At the PBE0-D3(BJ)/SMD//B3LYP-D4 level, the aqueous cleavage of the Si-N bond of Si(OH)3-NH2 (a cluster model of silicon nitride) by HCl (3 further explicit waters, etchant at 1 mol/L, its parts already together, associative path) (remark: this method missed its lab check) shows a Gibbs energy of the reactant complex relative to the separated reactants (25 °C) of -31.2 kJ/mol, a Gibbs energy of the first transition state relative to the separated reactants (Si-Cl forms, 25 °C) of -0.7 kJ/mol, a Gibbs energy of the intermediate relative to the separated reactants (adduct, 25 °C) of -10.1 kJ/mol, a Gibbs energy of the second transition state relative to the separated reactants (Si-N breaks, 25 °C) of 24.5 kJ/mol and a Gibbs energy of the product complex relative to the separated reactants (25 °C) of -12.0 kJ/mol.
At the PBEsol on HSE06 geometries level, the model's 2 N atoms bonded to three Ga and one Si in the Al0.25Ga0.75N in a stack of SiO2/Al0.25Ga0.75N (polar faces) (remark: atoms' shifts narrowly missed their lab check; one small model of the interface) shows a mean initial-state N 1s binding-energy shift (relative to the mean line inside the Al0.25Ga0.75N) of 0.40 eV, a lowest initial-state N 1s binding-energy shift (relative to the mean line inside the Al0.25Ga0.75N) of 0.10 eV and a highest initial-state N 1s binding-energy shift (relative to the mean line inside the Al0.25Ga0.75N) of 0.69 eV.
According to PBE0-D3(BJ)//ωB97X-D3(BJ), the gas-phase dissociative ionization e⁻ + WClBr4 → WClBr3 + Br⁺ + 2 e⁻ (remark: not checked against measurements) has a thermochemical threshold energy at 0 K of 13.86 eV.
At the harmonic transition-state theory on r²SCAN+rVV10//rev-vdW-DF2 level, the reaction Ti(cyclo[CCHCHCHCH])* → Ti* + cyclo[CCHCHCHCH]* on Si-terminated C54-TiSi2(111) (remark: the same calculation in rev-vdW-DF2 missed its lab check on barriers) shows a log10 of the forward rate constant in s⁻¹ (200 °C) of -11.5, a log10 of the forward rate constant in s⁻¹ (300 °C) of -7.0 and a log10 of the forward rate constant in s⁻¹ (400 °C) of -3.9.
At the r2SCAN level, (Gd, F)-codoped Hf0.5Zr0.5O2 in the antipolar Pbca structure (3.12% cation and 1.56% anion substitution, respectively) (zero external stress, random alloy modelled by one Zr16Hf15GdO63F SQS) (remark: not checked against measurements) shows an energy relative to the polar Pca21 phase of -11.2 meV per formula unit.
At the r2SCAN level, ruthenium on a lattice site (RuNb) in body-centered cubic niobium (remark: the same calculation in PBEsol missed its lab check) shows an isotropic principal value of the elastic dipole (positive if it expands the crystal) of -6.2 eV.
According to rev-vdW-DF2//r²SCAN+rVV10, the reaction O(surface) + H2S(g) → S(surface) + H2O(g) on previously adsorbate-free noncrystalline HfO2 surface in which 0.8 oxygen atoms per nm² have been exchanged for sulfur (1.20 nm² surface cell) (remark: not checked against measurements; one patch of a glass that a learned potential made) has a mean reaction energy (from zero up to this coverage) of -0.32 eV.
According to optB88-vdW//r²SCAN+rVV10, a full inhibitor layer of pinacolborane (bound by HBpin + H* → BC6H12O2* + H2) on amorphous SiO2 surface with an OH density of 4.1 nm⁻² (1.45 nm² slab cell, inhibitor loading 2.8 molecules/nm²) (remark: r2SCAN+rVV10 missed its lab check on layers' densities and losses; one patch of a glass that a learned potential made; sensitive to the site; the slab has a lower form; this layer may not form) has a mean reaction energy per molecule of -1.51 eV and a reaction energy of putting back the most weakly held molecule of -1.16 eV.